First-principles data

near-interface oxygen vacancy in a-SiO₂/a-InGaZnO₄, 5.3 Å into the amorphous InGaZnO4 from interface 2, at a site bonded to 2 In + 2 Zn
functional: hybrid DFT (HSE06)
remark: one site in one model; one charge is only metastable; the glass itself may hold the carrier; not converged with the cell's size; a lower structure may be missing; this method missed its lab check
Et − Ev (+2/0), a-InGaZnO₄: 3.11 eV
energy from the +2/0 transition level up to the amorphous InGaZnO₄ CBM: -0.48 eV
Et − Ev (+2/0), a-SiO₂: 4.29 eV
energy from the +2/0 transition level up to the amorphous SiO₂ CBM: 3.19 eV

an O vacancy near the interface of amorphous Al2O3 on amorphous InGaZnO4, 5.1 Å into the amorphous Al2O3 from interface 1
functional: DFT (r2SCAN)
remark: one site in one model; one charge is only metastable; the same calculation in HSE06 missed its lab check
Et − Ev (+1/0), a-InGaZnO₄: 2.50 eV

near-interface oxygen vacancy in a-HfO₂/a-InGaZnO₄, 1.1 Å into the amorphous HfO2 from interface 1
functional: TASK
remark: one site in one model; one charge is only metastable; the same calculation in HSE06 missed its lab check
Et − Ev (+1/0), a-InGaZnO₄: 3.41 eV